| Crystal | System | Method | Remark | Peak total electron-impact ionization cross section [Å²] |
|---|---|---|---|---|
| gaseous GeF3I | name: trifluoroiodogermane | binary-encounter-Bethe (BEB) theory on G0W0 levels//ωB97X-D3(BJ) | this method missed its lab check | 10.3 |